Computed values

- cubic Ba2RuFeO6 [Fm-3m, No. 225], -1.5% [111] uniaxial strain: HSE06 calculated band gap 1.37 eV
- monoclinic Au4BSi [C2/m, No. 12]: r2SCAN density of states within about 0.2 eV of the Fermi level 0.263 states/eV per atom
- WIr2Co [I4/mmm], spins parallel: WC net moment 0.34 μB per atom
- rhombohedral Bi2LaAlO6 [R3, No. 146]: PBEsol calculated band gap 2.78 eV
- trigonal BaYCu2Ge2 [P-3m1, No. 164]: MS-B86bl volume 22.2 Å³ per atom
- rhombohedral ZnVO3 [R-3, No. 148]: PET-OMat-S (machine-learned potential) (remark: without LO-TO splitting) top optical phonon 782 cm⁻¹
- Cd4STe3 [P-43m]: TASK hole mass (harmonic mean over directions) 0.298 m_e
- CrP [Cmcm]: PBEsol calculated band gap 0.00 eV
- tetragonal RbCu2Zn2As3 [P-4m2, No. 115]: HSE06 (remark: doubtful: it includes the strain energy of another functional's geometry) energy of formation -0.22 eV per atom
- Cs2PbCl2At2 [I4/mmm]: TASK hole mass (harmonic mean over directions) 1.116 m_e
- monoclinic SeBr3 [Cm, No. 8]: GLLB-SC calculated band gap 2.76 eV
- monoclinic Cu3AsS3Se [Cm, No. 8], -1.5% (010) biaxial strain: r2SCAN lattice constant a 7.458 Å, lattice constant b 7.605 Å, lattice constant c 6.406 Å, density 4.931 g/cm³, mean distance to the nearest neighbour 2.266 Å, shortest distance from S to its first shell of neighbours 2.247 Å
- tetragonal ZrPt2Mg [P42/mmc, No. 131]: r2SCAN density of states within about 0.4 eV of the Fermi level 0.573 states/eV per atom
- rhombohedral OsNiF6 [R-3, No. 148]: TPSS (remark: doubtful: it includes the strain energy of another functional's geometry) energy of formation -1.60 eV per atom
- tetragonal LaMnAl6 [P4/mmm, No. 123]: LDA elastic constant C13 64.12 GPa, elastic constant C33 130.4 GPa, elastic constant C44 47.35 GPa, largest spin moment on one atom 1.927 μB, magnetocrystalline anisotropy (positive for an easy axis) -0.001 meV/atom, magnetocrystalline anisotropy per volume (positive for an easy axis) -0.011 MJ/m³
- cubic P [Pm-3m, No. 221], P = 10 GPa: r²SCAN+D3(BJ) lattice constant a 2.363 Å, density 3.896 g/cm³, mean distance to the nearest neighbour 2.363 Å, shortest distance from P to its first shell of neighbours 2.363 Å, longest distance from P to its first shell of neighbours 2.363 Å, change in volume -6.445 % [measured: P (yellow (white) phosphorus, I-43m) at ambient pressure: density = 1.82 g/cm³ (293 K)]
- orthorhombic Hf3Zr2MnGaSb2 [Amm2, No. 38], FM: PBEsol volume 20.5 Å³ per atom
- La2RhPdB2N2 [C222]: PET-OMat-S (machine-learned potential) transverse speed of sound in a polycrystal 2.846 km/s, elastic Debye temperature 390.1 K
- tetragonal PbSnBi2 [I-42d, No. 122]: r2SCAN volume 43.7 Å³ per atom
- InGaMgO4 [R3m], +0.8% biaxial strain in the (0001) plane: LDA volume 11.4 Å³ per atom
- Ca2Ir3Sn [R-3m]: rSCAN density of states within about 0.2 eV of the Fermi level 0.742 states/eV per atom
- tetragonal ordered Cs0.5Rb0.5HCl2 [I422, No. 97]: PBEsol mean electron mass 0.42 electron masses
- C10H24Cu2N4O8 [P-1], at 8 GPa: rVV10 (remark: not the ground state) net moment 0.00 μB per atom
- rhombohedral InLaPd2 [R-3m, No. 166]: PET-MAD-S 1.6 (machine-learned potential) bulk modulus 70 GPa